Calculated properties

polar orthorhombic (Pca21) Hf0.5Zr0.5O2 with Sc on 6.25% of the cation sites and P on 6.25% of the cation sites (zero external stress, random alloy modelled by one Hf14Zr14Sc2P2O64 SQS) was studied in r2SCAN+rVV10, where its mean Born effective charge of Sc equals 4.02 e, its mean Born effective charge of Hf equals 5.21 e, its mean Born effective charge of Zr equals 5.31 e, its mean Born effective charge of P equals 4.30 e and its mean Born effective charge of O equals -2.56 e.